{"compound": "SSe₃TaW", "space_group": "P6̄m2", "system": "niobium-for-tantalum substitution, substituted fraction x = 1/6", "method": "r2SCAN", "DOS within ~0.4 eV of EF [states/eV per atom]": 0.388}